Calculations on rhombohedral Sn4Cu2In in No. 166 with r²SCAN yield a formation energy from the elements of 0.07 eV atom⁻¹. Calculations on trigonal In5AlP4Bi2 in No. 156 with rVV10 yield a formation energy from the elements of -0.09 eV atom⁻¹. With RPA@r2SCAN, we obtain for SiGeO4 in I-4 a formation energy from the elements of -2.42 eV atom⁻¹. With GGA-PBEsol, we obtain for rhombohedral SnIn2Ni4 in No. 166 a formation energy from the elements of 0.14 eV atom⁻¹. Calculations on cubic Ce3Te4 in No. 220 with HSE (remark: doubtful: it includes the strain energy of another functional's geometry) yield a formation energy from the elements of -1.73 eV atom⁻¹. Measurements on it find a formation enthalpy of -1140 kJ/mol (calorimetry). Calculations on rhombohedral Ru2Mo3 in No. 166 with RPA@r2SCAN yield a formation energy from the elements of 0.25 eV atom⁻¹. With r2SCAN+D3(BJ), we obtain for C8H6BrN in P-1 a formation energy from the elements of -0.02 eV atom⁻¹. With HSE, we obtain for PbSi9C2 in P3m1 (remark: doubtful: it includes the strain energy of another functional's geometry) a formation energy from the elements of 0.77 eV atom⁻¹.